Crystal; Space group; System; Theory; Remark; Result
dissociation of adsorbed CH₃CH(CH₂)NC(CH₃)NCH(CH₃)CH₃ into adsorbed CH₃CH(CH)NC(CH₃)NCH(CH₃)CH₃ and H on the Al/Co-terminated CoAl(110) surface; -; -; harmonic transition-state theory on rev-vdW-DF2; "this method missed its lab check on barriers; the program warned about an electronic state"; "log10 of the forward rate constant in s⁻¹ (200 °C) 10.3; log10 of the forward rate constant in s⁻¹ (300 °C) 10.9; log10 of the forward rate constant in s⁻¹ (400 °C) 11.3; log10 of the backward rate constant in s⁻¹ (300 °C, per site at unit coverages) 7.9"
bulk Si (Fd-3m) containing B_Si defects at a site fraction of 0.463% (2.3×10²⁰ cm⁻³); -; without spin-orbit coupling, periodic arrangement of neutral dopant atoms, undoped bulk r2SCAN cell dimensions; LAK on r2SCAN geometries; not checked against measurements; "shift of the valence band edge on doping (aligned at the host's cores) 0.032 eV; spectral weight kept by the valence band edge 99 %; share of the valence band edge on B 0.9 %; shift of the conduction band edge on doping (aligned at the host's cores) 0.022 eV; spectral weight kept by the conduction band edge 100 %; share of the conduction band edge on B 0.1 %"
N at the Cu(111)/Ru(0001) coincidence interface; -; Γ = 1/0.72 atoms/nm², 13:12 interface supercell, twisted by 16.1°, Ru lattice strained -2.7% and -2.7%; DFT (r2SCAN); "not checked against measurements; an idealized interface, with no sites tried inside the Ru; the conductor would break within itself first"; free-surface segregation energy from an interstitial site in bulk Cu (negative if bound) (solute on the Cu fracture surface) -0.67 eV
H interstitial in amorphous In-Ga-Zn-O (In:Ga:Zn = 5:1:6); -; realization no. 3 of the 162-atom cell; HSE06 + transition-state theory with r2SCAN prefactors; "a learned potential made the glass; the activation energy is too high, to judge by measurements"; "log10 of the defect's diffusivity in cm²/s (charge +1, at 100 °C) -18.2; log10 of the defect's diffusivity in cm²/s (charge +1, at 200 °C) -14.5; log10 of the defect's diffusivity in cm²/s (charge +1, at 300 °C) -12.2; log10 of the defect's diffusivity in cm²/s (charge +1, at 400 °C) -10.6"
the aqueous cleavage of the Si-O bond of Si(OSiH3)F2-OSiH3 (a cluster model of SiO2) by NH2OH (by its O); -; 3 further explicit waters, etchant at 1 mol/L, associative path; ωB97M-V/SMD//B3LYP-D4; this method missed its lab check; "gas-phase electronic part of the Gibbs energy barrier at 25 °C 82.1 kJ/mol; continuum solvation part of the Gibbs energy barrier at 25 °C -29.9 kJ/mol; zero-point part of the Gibbs energy barrier at 25 °C -9.5 kJ/mol; thermal enthalpy part of the Gibbs energy barrier at 25 °C -6.3 kJ/mol; entropic (-TΔS) part of the Gibbs energy barrier at 25 °C 14.2 kJ/mol"
cleavage of the CHF–Cl bond in gas-phase CHFCl; -; -; r2SCAN-D4//ωB97X-D3(BJ); not checked against measurements; bond dissociation energy at 0 K 3.77 eV
niobium pentaiodide (NbI₅); P-1; -; rev-vdW-DF2; "not checked against measurements; has imaginary modes"; "harmonic free energy of formation at 200 °C (from solid Nb and I2 gas at 1 bar) -0.447 eV/atom; harmonic free energy of formation at 300 °C (from solid Nb and I2 gas at 1 bar) -0.384 eV/atom; harmonic free energy of formation at 400 °C (from solid Nb and I2 gas at 1 bar) -0.323 eV/atom"
surface-bound Al(CH₃) on the mixed Al/Rh-terminated (110) plane of RhAl; -; cell cross-section 1.01 nm^2; RPBE//rev-vdW-DF2; not checked against measurements; mean formation energy per adsorbate (8.9 per nm², against Al(s), CH4(g) and H2(g)) 0.16 eV
O-doped GaN (P63mc, 6.25% of N sites substituted, 2.7×10²¹ cm⁻³); -; host at its undoped r2SCAN lattice constants, with an ordered array of neutral impurities; DFT (r2SCAN); not checked against measurements; change from spin-orbit coupling in the Fermi level's depth in the band (undoped host with as many electrons in rigid bands) -0.001 eV
Se–Cs pair (neutral atoms, isolated); -; lowest-energy state found, with respect to the isolated atoms; scalar-relativistic MP2; not checked against measurements; "interaction energy (2.2 Å apart) 0.664 eV; interaction energy (2.4 Å apart) -1.056 eV; interaction energy (2.6 Å apart) -1.904 eV"
Ta(NH₂)F* → TaF* + NH₂* on TaN(10-11) (ε phase, N-term.); -; -; rev-vdW-DF2; this method puts whole depositions too far uphill; reaction energy (each species adsorbed separately) -0.06 eV
amorphous form of InGaZnO₄; -; "O atom (bonded to 2 In and 1 Ga; 2.98 Å from the defect) at an O vacancy holding one H (charge -1; as H on metal; the missing O was bonded to 2 In and 1 Ga; nearest metals Ga at 2.1 Å, Ga at 2.3 Å, In at 2.6 Å, In at 2.8 Å and In at 3.5 Å)"; LAK on r2SCAN geometries; "such values missed their lab check; a learned potential made the glass; it may ionize in a larger cell; metals trap two of the electrons, and in HSE06 such forms are almost never as stable as charge +1"; quadrupole coupling C_Q of ¹⁷O 4.68 MHz